Calculated properties

NdAsO4 (I41/a), temperature: 300, mass of: Nd, mass: 209.0 by Boltzmann equation in r²SCAN, with Nd's mass set to 209 → share of κ_lat due to interband phonon tunnelling at 300 K (r2SCAN, Boltzmann equation, mass substitution on one element) 2.49 %, four-phonon scattering fraction for heat-carrying modes at 300 K from the Boltzmann transport equation with r2SCAN and an altered atomic mass for one element 2.7 %, Λ50 at 300 K (phonon BTE, r2SCAN, mass of one element changed) 61.5 nm, BTE-calculated LTC along the a axis at 300 K using r2SCAN with one element assigned a different mass 8.69 W/m-K, κl,b (300 K, BTE, r2SCAN, mass substitution on one element) 8.69 W/m-K, κph ∥ c (300 K, phonon BTE, DFT-r2SCAN, modified mass for one element) 6.31 W/m-K
BaNb₂O₃(AsO₄)₂ (R3̄c, rhombohedral), temperature: 300, mass of: As, mass: 31.0 by Boltzmann equation in r²SCAN, with As's mass set to 31 → share of κ_lat due to interband phonon tunnelling at 300 K (r2SCAN, Boltzmann equation, mass substitution on one element) 45.80 %, four-phonon scattering fraction for heat-carrying modes at 300 K from the Boltzmann transport equation with r2SCAN and an altered atomic mass for one element 22.4 %, Λ50 at 300 K (phonon BTE, r2SCAN, mass of one element changed) 1.6 nm, BTE-calculated LTC along the a axis at 300 K using r2SCAN with one element assigned a different mass 1.31 W/m-K, κl,b (300 K, BTE, r2SCAN, mass substitution on one element) 1.31 W/m-K, κph ∥ c (300 K, phonon BTE, DFT-r2SCAN, modified mass for one element) 1.07 W/m-K
AgIn5Se8 (P-42m), temperature: 300, mass of: Ag, mass: 54.0 by Boltzmann equation in r²SCAN+rVV10, with Ag's mass set to 54 → share of κ_lat due to interband phonon tunnelling at 300 K (r2SCAN, Boltzmann equation, mass substitution on one element) 5.89 %, four-phonon scattering fraction for heat-carrying modes at 300 K from the Boltzmann transport equation with r2SCAN and an altered atomic mass for one element 21.4 %, Λ50 at 300 K (phonon BTE, r2SCAN, mass of one element changed) 29.6 nm, BTE-calculated LTC along the a axis at 300 K using r2SCAN with one element assigned a different mass 2.73 W/m-K, κl,b (300 K, BTE, r2SCAN, mass substitution on one element) 2.73 W/m-K, κph ∥ c (300 K, phonon BTE, DFT-r2SCAN, modified mass for one element) 1.12 W/m-K
ScInO₃ (P6₃cm, hexagonal), temperature: 300, mass of: In, mass: 69.7 by Boltzmann equation in r²SCAN, with In's mass set to 69.7 → share of κ_lat due to interband phonon tunnelling at 300 K (r2SCAN, Boltzmann equation, mass substitution on one element) 30.31 %, four-phonon scattering fraction for heat-carrying modes at 300 K from the Boltzmann transport equation with r2SCAN and an altered atomic mass for one element 11.3 %, Λ50 at 300 K (phonon BTE, r2SCAN, mass of one element changed) 16.9 nm, BTE-calculated LTC along the a axis at 300 K using r2SCAN with one element assigned a different mass 2.18 W/m-K, κl,b (300 K, BTE, r2SCAN, mass substitution on one element) 2.18 W/m-K, κph ∥ c (300 K, phonon BTE, DFT-r2SCAN, modified mass for one element) 3.71 W/m-K
Ho₂SeS₂ (Immm, orthorhombic), temperature: 300, mass of: Se, mass: 300.0 by Boltzmann equation in r²SCAN, with Se's mass set to 300 → share of κ_lat due to interband phonon tunnelling at 300 K (r2SCAN, Boltzmann equation, mass substitution on one element) 1.05 %, four-phonon scattering fraction for heat-carrying modes at 300 K from the Boltzmann transport equation with r2SCAN and an altered atomic mass for one element 14.9 %, Λ50 at 300 K (phonon BTE, r2SCAN, mass of one element changed) 39.0 nm, BTE-calculated LTC along the a axis at 300 K using r2SCAN with one element assigned a different mass 7.90 W/m-K, κl,b (300 K, BTE, r2SCAN, mass substitution on one element) 6.63 W/m-K, κph ∥ c (300 K, phonon BTE, DFT-r2SCAN, modified mass for one element) 4.05 W/m-K
CaPbTe₂ (P4/mmm, tetragonal), temperature: 300, mass of: Ca, mass: 207.2 by Boltzmann equation in r²SCAN, with Ca's mass set to 207.2 → share of κ_lat due to interband phonon tunnelling at 300 K (r2SCAN, Boltzmann equation, mass substitution on one element) 4.83 %, four-phonon scattering fraction for heat-carrying modes at 300 K from the Boltzmann transport equation with r2SCAN and an altered atomic mass for one element 16.8 %, Λ50 at 300 K (phonon BTE, r2SCAN, mass of one element changed) 8.4 nm, BTE-calculated LTC along the a axis at 300 K using r2SCAN with one element assigned a different mass 2.01 W/m-K, κl,b (300 K, BTE, r2SCAN, mass substitution on one element) 2.01 W/m-K, κph ∥ c (300 K, phonon BTE, DFT-r2SCAN, modified mass for one element) 2.23 W/m-K
BeB2C2 (Pmmn), temperature: 300, mass of: Be, mass: 24.0 by Boltzmann equation in r²SCAN, with Be's mass set to 24 → share of κ_lat due to interband phonon tunnelling at 300 K (r2SCAN, Boltzmann equation, mass substitution on one element) 1.00 %, four-phonon scattering fraction for heat-carrying modes at 300 K from the Boltzmann transport equation with r2SCAN and an altered atomic mass for one element 4.0 %, Λ50 at 300 K (phonon BTE, r2SCAN, mass of one element changed) 45.1 nm, BTE-calculated LTC along the a axis at 300 K using r2SCAN with one element assigned a different mass 73.80 W/m-K, κl,b (300 K, BTE, r2SCAN, mass substitution on one element) 33.03 W/m-K, κph ∥ c (300 K, phonon BTE, DFT-r2SCAN, modified mass for one element) 62.90 W/m-K
Bi₂TeS₂ (R3̄m, rhombohedral), temperature: 300, mass of: Te, mass: 79.0 by Boltzmann equation in r²SCAN+rVV10, with Te's mass set to 79 → share of κ_lat due to interband phonon tunnelling at 300 K (r2SCAN, Boltzmann equation, mass substitution on one element) 9.36 %, four-phonon scattering fraction for heat-carrying modes at 300 K from the Boltzmann transport equation with r2SCAN and an altered atomic mass for one element 9.2 %, Λ50 at 300 K (phonon BTE, r2SCAN, mass of one element changed) 18.7 nm, BTE-calculated LTC along the a axis at 300 K using r2SCAN with one element assigned a different mass 2.36 W/m-K, κl,b (300 K, BTE, r2SCAN, mass substitution on one element) 2.36 W/m-K, κph ∥ c (300 K, phonon BTE, DFT-r2SCAN, modified mass for one element) 0.77 W/m-K
1T-GeS₂ (P3̄m1, trigonal), temperature: 300, mass of: Ge, mass: 118.7 by Boltzmann equation in r²SCAN+rVV10, with Ge's mass set to 118.7 → share of κ_lat due to interband phonon tunnelling at 300 K (r2SCAN, Boltzmann equation, mass substitution on one element) 1.00 %, four-phonon scattering fraction for heat-carrying modes at 300 K from the Boltzmann transport equation with r2SCAN and an altered atomic mass for one element 4.0 %, Λ50 at 300 K (phonon BTE, r2SCAN, mass of one element changed) 43.9 nm, BTE-calculated LTC along the a axis at 300 K using r2SCAN with one element assigned a different mass 10.60 W/m-K, κl,b (300 K, BTE, r2SCAN, mass substitution on one element) 10.60 W/m-K, κph ∥ c (300 K, phonon BTE, DFT-r2SCAN, modified mass for one element) 1.89 W/m-K
ordered Mg₀.₇₅Zn₀.₂₅S (P4̄3m, cubic), temperature: 300, grain: 20, mass of: Mg, mass: 65.4 by Boltzmann equation in r²SCAN, with Mg's mass set to 65.4 → share of κ_lat due to interband phonon tunnelling at 300 K (r2SCAN, Boltzmann equation, mass substitution on one element) 1.41 %, four-phonon scattering fraction for heat-carrying modes at 300 K from the Boltzmann transport equation with r2SCAN and an altered atomic mass for one element 14.3 %, Λ50 at 300 K (phonon BTE, r2SCAN, mass of one element changed) 229.2 nm, BTE-calculated LTC along the a axis at 300 K using r2SCAN with one element assigned a different mass 24.53 W/m-K, κl,b (300 K, BTE, r2SCAN, mass substitution on one element) 24.53 W/m-K, κph ∥ c (300 K, phonon BTE, DFT-r2SCAN, modified mass for one element) 24.53 W/m-K
CdIn₄P₄S (R3m, rhombohedral), temperature: 300, grain: 20, mass of: Cd, mass: 65.4 by Boltzmann equation in r²SCAN+rVV10, with Cd's mass set to 65.4 → share of κ_lat due to interband phonon tunnelling at 300 K (r2SCAN, Boltzmann equation, mass substitution on one element) 0.44 %, four-phonon scattering fraction for heat-carrying modes at 300 K from the Boltzmann transport equation with r2SCAN and an altered atomic mass for one element 27.3 %, Λ50 at 300 K (phonon BTE, r2SCAN, mass of one element changed) 370.2 nm, BTE-calculated LTC along the a axis at 300 K using r2SCAN with one element assigned a different mass 29.26 W/m-K, κl,b (300 K, BTE, r2SCAN, mass substitution on one element) 29.26 W/m-K, κph ∥ c (300 K, phonon BTE, DFT-r2SCAN, modified mass for one element) 23.41 W/m-K
Cu2Ga2TeS3 (C2), temperature: 300, mass of: Ga, mass: 27.0 by Boltzmann equation in r²SCAN, with Ga's mass set to 27 → share of κ_lat due to interband phonon tunnelling at 300 K (r2SCAN, Boltzmann equation, mass substitution on one element) 1.92 %, four-phonon scattering fraction for heat-carrying modes at 300 K from the Boltzmann transport equation with r2SCAN and an altered atomic mass for one element 11.9 %, Λ50 at 300 K (phonon BTE, r2SCAN, mass of one element changed) 208.4 nm, BTE-calculated LTC along the a axis at 300 K using r2SCAN with one element assigned a different mass 7.34 W/m-K, κl,b (300 K, BTE, r2SCAN, mass substitution on one element) 5.64 W/m-K, κph ∥ c (300 K, phonon BTE, DFT-r2SCAN, modified mass for one element) 6.98 W/m-K
pyrite-type MgSe₂, temperature: 300, mass of: Mg, mass: 65.4 by Boltzmann equation in r²SCAN, with Mg's mass set to 65.4 → share of κ_lat due to interband phonon tunnelling at 300 K (r2SCAN, Boltzmann equation, mass substitution on one element) 4.76 %, four-phonon scattering fraction for heat-carrying modes at 300 K from the Boltzmann transport equation with r2SCAN and an altered atomic mass for one element 8.2 %, Λ50 at 300 K (phonon BTE, r2SCAN, mass of one element changed) 29.9 nm, BTE-calculated LTC along the a axis at 300 K using r2SCAN with one element assigned a different mass 4.52 W/m-K, κl,b (300 K, BTE, r2SCAN, mass substitution on one element) 4.52 W/m-K, κph ∥ c (300 K, phonon BTE, DFT-r2SCAN, modified mass for one element) 4.52 W/m-K
ordered Y₂Se₀.₅S₂.₅ (C2/m, monoclinic), temperature: 300, mass of: Y, mass: 45.0 by Boltzmann equation in r²SCAN, with Y's mass set to 45 → share of κ_lat due to interband phonon tunnelling at 300 K (r2SCAN, Boltzmann equation, mass substitution on one element) 3.89 %, four-phonon scattering fraction for heat-carrying modes at 300 K from the Boltzmann transport equation with r2SCAN and an altered atomic mass for one element 6.9 %, Λ50 at 300 K (phonon BTE, r2SCAN, mass of one element changed) 21.3 nm, BTE-calculated LTC along the a axis at 300 K using r2SCAN with one element assigned a different mass 4.32 W/m-K, κl,b (300 K, BTE, r2SCAN, mass substitution on one element) 8.41 W/m-K, κph ∥ c (300 K, phonon BTE, DFT-r2SCAN, modified mass for one element) 2.60 W/m-K
CdBeSe₂ (I4̄2d, tetragonal), temperature: 300, mass of: Cd, mass: 200.6 by Boltzmann equation in r²SCAN, with Cd's mass set to 200.6 → share of κ_lat due to interband phonon tunnelling at 300 K (r2SCAN, Boltzmann equation, mass substitution on one element) 1.69 %, four-phonon scattering fraction for heat-carrying modes at 300 K from the Boltzmann transport equation with r2SCAN and an altered atomic mass for one element 10.4 %, Λ50 at 300 K (phonon BTE, r2SCAN, mass of one element changed) 214.7 nm, BTE-calculated LTC along the a axis at 300 K using r2SCAN with one element assigned a different mass 5.74 W/m-K, κl,b (300 K, BTE, r2SCAN, mass substitution on one element) 5.74 W/m-K, κph ∥ c (300 K, phonon BTE, DFT-r2SCAN, modified mass for one element) 4.80 W/m-K
ordered BeTe₀.₇₅Se₀.₂₅ (P4̄3m, cubic), temperature: 300, mass of: Be, mass: 1.0 by Boltzmann equation in r²SCAN+rVV10, with Be's mass set to 1 → share of κ_lat due to interband phonon tunnelling at 300 K (r2SCAN, Boltzmann equation, mass substitution on one element) 0.00 %, four-phonon scattering fraction for heat-carrying modes at 300 K from the Boltzmann transport equation with r2SCAN and an altered atomic mass for one element 2.0 %, Λ50 at 300 K (phonon BTE, r2SCAN, mass of one element changed) 293.1 nm, BTE-calculated LTC along the a axis at 300 K using r2SCAN with one element assigned a different mass 67.75 W/m-K, κl,b (300 K, BTE, r2SCAN, mass substitution on one element) 67.75 W/m-K, κph ∥ c (300 K, phonon BTE, DFT-r2SCAN, modified mass for one element) 67.75 W/m-K